AgZr4InC2 [P-6m2] by LDA -> electronic DOS in a window of about ±0.2 eV centered on the Fermi energy 0.611 states/eV per atom
rhombohedral ordered Mg₀.₂Zn₀.₈Te [No. 166] by TPSS -> electronic DOS in a window of about ±0.2 eV centered on the Fermi energy 0.372 states/eV per atom
VPd [Pmma] by HISS -> electronic DOS in a window of about ±0.2 eV centered on the Fermi energy 0.824 states/eV per atom, average band velocity magnitude at EF 4.393 10⁵ m/s
Ca2AuB [R3m], on the lattice of Ca2IrB by HISS+SOC -> electronic DOS in a window of about ±0.2 eV centered on the Fermi energy 0.516 states/eV per atom
orthorhombic FeMn₃B₂ [No. 42], (001)-plane biaxial strain: +1% by LDA -> electronic DOS in a window of about ±0.2 eV centered on the Fermi energy 1.046 states/eV per atom, E_strained − E_unstrained 1.957 meV per atom, direction-averaged in-plane stress σip (positive for tension) 3.664 GPa
rhombohedral In₂NP [No. 160] by PBEsol -> electronic DOS in a window of about ±0.2 eV centered on the Fermi energy 0.089 states/eV per atom
orthorhombic Lu₂RuP [No. 38], in the La₂RuP lattice by HSEsol -> electronic DOS in a window of about ±0.2 eV centered on the Fermi energy 0.492 states/eV per atom, average band velocity magnitude at EF 3.907 10⁵ m/s
tetragonal BaSb₂O₆ [No. 123], (001)-plane biaxial strain: +2% by MS1 -> electronic DOS in a window of about ±0.2 eV centered on the Fermi energy 0.256 states/eV per atom, E_strained − E_unstrained 10.20 meV per atom, direction-averaged in-plane stress σip (positive for tension) 5.747 GPa
tetragonal LaTiNiAs₂ [No. 119], in the SrTiNiAs₂ lattice by LDA -> electronic DOS in a window of about ±0.2 eV centered on the Fermi energy 0.999 states/eV per atom
orthorhombic Y₄NS₃ [No. 65] by rSCAN -> electronic DOS in a window of about ±0.2 eV centered on the Fermi energy 0.318 states/eV per atom
orthorhombic Pd₂B [No. 58], under biaxial strain of -3.6% in the (100) plane, other dimensions fixed by SCAN -> electronic DOS in a window of about ±0.2 eV centered on the Fermi energy 0.231 states/eV per atom
orthorhombic AlCoCuNi [No. 47] by r2SCAN -> electronic DOS in a window of about ±0.2 eV centered on the Fermi energy 0.652 states/eV per atom, average band velocity magnitude at EF 2.693 10⁵ m/s, spin polarization near the Fermi level -56.05 %, shear modulus (VRH average) 73.48 GPa, Young's modulus (Voigt–Reuss–Hill average) 192.5 GPa, max. atomic spin moment ms 1.226 μ_B
Ra2YMoO6 [Fm-3m], +0.75% biaxial strain in the (001) plane by r2SCAN+rVV10 -> electronic DOS in a window of about ±0.2 eV centered on the Fermi energy 0.390 states/eV per atom, E_strained − E_unstrained 1.705 meV per atom, direction-averaged in-plane stress σip (positive for tension) 2.339 GPa
monoclinic ordered LaP₀.₂₅As₀.₂₅Sb₀.₅ [No. 10], ε_[001] = -0.5%, uniaxial by r2SCAN+D3(BJ)-ATM+SOC -> electronic DOS in a window of about ±0.2 eV centered on the Fermi energy 0.081 states/eV per atom
tetragonal Pt₅Ni [No. 123] by r2SCAN+SOC -> electronic DOS in a window of about ±0.2 eV centered on the Fermi energy 1.210 states/eV per atom, max. atomic spin moment ms 0.960 μ_B, magnitude of the largest atomic orbital magnetic moment 0.060 μ_B
rhombohedral Pd₃Si₂ [No. 166], (0001)-plane biaxial strain: +2.4% by BLYP -> electronic DOS in a window of about ±0.2 eV centered on the Fermi energy 0.481 states/eV per atom
trigonal InSnSb [No. 156] by OFR2 -> electronic DOS in a window of about ±0.2 eV centered on the Fermi energy 0.393 states/eV per atom, average band velocity magnitude at EF 8.664 10⁵ m/s
HfIrGa [F-43m] by PBEsol -> electronic DOS in a window of about ±0.2 eV centered on the Fermi energy 1.608 states/eV per atom, average band velocity magnitude at EF 2.284 10⁵ m/s
trigonal SnWSSe₃ [No. 156] by TM -> electronic DOS in a window of about ±0.2 eV centered on the Fermi energy 0.125 states/eV per atom
tetragonal SrPdAuSi₂ [No. 119], ε_[110] = +1.2%, uniaxial by LDA (VWN) -> electronic DOS in a window of about ±0.2 eV centered on the Fermi energy 0.452 states/eV per atom
hexagonal Hf₃W₃Ge₂Si [No. 189], in the Ti₃W₃Ge₂Si lattice by r2SCAN -> electronic DOS in a window of about ±0.2 eV centered on the Fermi energy 0.786 states/eV per atom
hexagonal TiMoAl [No. 194], in the TiNbAl lattice by MS2 -> electronic DOS in a window of about ±0.2 eV centered on the Fermi energy 0.571 states/eV per atom
orthorhombic ordered GaP₀.₂₅Sb₀.₇₅ [No. 65] by PBEsol -> electronic DOS in a window of about ±0.2 eV centered on the Fermi energy 0.495 states/eV per atom
tetragonal ordered SrMgSi₀.₅Ge₀.₅ [No. 99], -2.25% [110] uniaxial strain, lateral dimensions fixed by optB88-vdW -> electronic DOS in a window of about ±0.2 eV centered on the Fermi energy 0.109 states/eV per atom, E_strained − E_unstrained 3.885 meV per atom, tension-positive uniaxial stress -2.110 GPa
tetragonal TaRhNi₂ [No. 119] by MS1 -> electronic DOS in a window of about ±0.2 eV centered on the Fermi energy 0.699 states/eV per atom, average band velocity magnitude at EF 3.150 10⁵ m/s
W2Ru3Al [P4/mmm] by optB88-vdW -> electronic DOS in a window of about ±0.2 eV centered on the Fermi energy 0.836 states/eV per atom
Y3Hg2Ga [P4/mmm], on the lattice of Y3Au2Ga by PBEsol -> electronic DOS in a window of about ±0.2 eV centered on the Fermi energy 0.949 states/eV per atom
orthorhombic TaW₂Mo [No. 71], P = 16 GPa by r2SCAN+D3(BJ)-ATM+SOC -> electronic DOS in a window of about ±0.2 eV centered on the Fermi energy 0.354 states/eV per atom, average band velocity magnitude at EF 8.024 10⁵ m/s
Ti4TaCo3 [P4/mmm], +1.6% uniaxial strain along [110] by r2SCAN+rVV10 -> electronic DOS in a window of about ±0.2 eV centered on the Fermi energy 0.948 states/eV per atom, E_strained − E_unstrained 1.576 meV per atom, tension-positive uniaxial stress 2.517 GPa
orthorhombic ScZnGaIn [No. 47] by SCAN -> electronic DOS in a window of about ±0.2 eV centered on the Fermi energy 0.295 states/eV per atom, average band velocity magnitude at EF 8.381 10⁵ m/s
tetragonal Sr₂CaCu [No. 99], in the Sr₂CaAu lattice by MS-B86bl (remark: doubtful) -> electronic DOS in a window of about ±0.2 eV centered on the Fermi energy 0.987 states/eV per atom, average band velocity magnitude at EF 3.152 10⁵ m/s
tetragonal AgCo₂Al₃ [No. 123] by r2SCAN -> electronic DOS in a window of about ±0.2 eV centered on the Fermi energy 0.474 states/eV per atom